## gaseous Ir(cyclo[CH2CH2CHCHCH2CHCHCH])(EtCp)
ωB97M-V//ωB97X-D3(BJ) results
ground-state spin multiplicity: 2